DFT results

the product complex of the gas-phase ligand exchange MoCl5 + BH3 → MoHCl4 + BH2Cl, doublet | ωB97X-V | total Hirshfeld charge on the first reactant's atoms: 0.07 e | net spin population on the first reactant's atoms: 1.01
entrance-channel complex of the gas-phase Ru(C₆H₆) + CH₃OH → RuH(C₆H₆)(CH₃O) oxidative addition, spin triplet | ωB97X-D3(BJ) | total Hirshfeld charge on the first reactant's atoms: -0.16 e | net spin population on the first reactant's atoms: 1.95
the reactant complex of the gas-phase reaction Al(CH3CH(CH3)O)(CH3)2 + cyclo[NHSiH2NHSiH2] → Al(cyclo[NSiH2NHSiH2])(CH3CH(CH3)O)(CH3) + CH4, singlet; second reactant: a molecular model of a silazane ring of two Si; surface modeled: silicon nitride | ωB97X-D3(BJ) | total Hirshfeld charge on the first reactant's atoms: -0.25 e
the reactant complex of the gas-phase reaction Al(CH3)3 + cyclo[NHSiH2NHSiH2] → Al(NHSiH2NHSiH2CH3)(CH3)2, singlet; second reactant: a molecular model of a silazane ring of two Si; surface modeled: silicon nitride | ωB97X-D3(BJ) | total Hirshfeld charge on the first reactant's atoms: -0.29 e
pre-reaction adduct of CH₃C(O)OH with the NHSiH₂NHSiH₂ ring en route to CH₃C(O)OSiH₂NHSiH₂NH₂ in the gas phase, singlet; second reactant: a molecular model of a silazane ring of two Si; surface modeled: silicon nitride | ωB97X-D3(BJ) | total Hirshfeld charge on the first reactant's atoms: -0.01 e
reactant complex of the gas-phase reaction Si(CH3)2(N(CH3)2)2 + cyclo[NHSiH2NHSiH2] → Si(CH3)2(N(CH3)2)(NHSiH2NHSiH2N(CH3)2), singlet; second reactant: a molecular model of a silazane ring of two Si; surface modeled: silicon nitride | ωB97X-D3(BJ) | total Hirshfeld charge on the first reactant's atoms: 0.18 e
reactant complex of the gas-phase protolysis Ni(acac)2 + HCl → Ni(acac)Cl + Hacac, triplet; Hacac: acetylacetone (enol), acac: acetylacetonate | ωB97X-D3(BJ) | total Hirshfeld charge on the first reactant's atoms: 0.10 e | net spin population on the first reactant's atoms: 2.00
entrance-channel complex of the gas-phase Ni(CO)₃ + CH₃CH₂I → Ni(C₂H₅)I(CO)₃ oxidative addition, spin-zero state | ωB97X-V | total Hirshfeld charge on the first reactant's atoms: -0.20 e